Simulation summary

DFT-PBE predicts that ScIn3O6 in R3 (-0.8% biaxial strain in the (0001) plane) has a lattice constant a of 5.465 Å, a c-axis length of 14.79 Å, a calculated density of 6.322 g cm⁻³, a mean nearest-neighbour distance of 2.114 Å, a shortest Sc–neighbor distance in the first coordination shell of 2.077 Å and a first-shell Sc bond distance (max.) of 2.203 Å.
DFT (r2SCAN) gives ordered Ge0.5Si4.5C2 in Cm (under biaxial strain of +0.5% in the (100) plane) a lattice constant a of 15.01 Å, a cell length b of 3.410 Å, a c-axis length of 8.499 Å, a calculated density of 3.097 g cm⁻³, a mean nearest-neighbour distance of 1.964 Å and a shortest C–neighbor distance in the first coordination shell of 1.902 Å.
DFT (r2SCAN) gives a two-dimensional (2D) nanosheet of ordered W0.25Mo0.75O3 a lattice constant a of 3.755 Å, a cell length b of 7.449 Å, a mean nearest-neighbour distance of 1.795 Å, a separation of the outermost nuclei along the surface normal of 6.378 Å, a shortest O–neighbor distance in the first coordination shell of 1.663 Å and a first-shell O bond distance (max.) of 1.942 Å.
DFT-PBE predicts that ordered Cd0.4Zn0.6O in R3m has a lattice constant a of 3.391 Å, a c-axis length of 42.58 Å, a calculated density of 5.887 g cm⁻³, a mean nearest-neighbour distance of 2.033 Å, a shortest O–neighbor distance in the first coordination shell of 1.967 Å and a first-shell O bond distance (max.) of 2.229 Å.